Calculated properties

LDA predicts that Li3Al2GaS6 (C2) (remark: doubtful: it includes the strain energy of another functional's geometry) has an alloy formation enthalpy from the P4̄m2 parent compounds LiAlS₂ and LiGaS₂ of 1.585 meV atom⁻¹.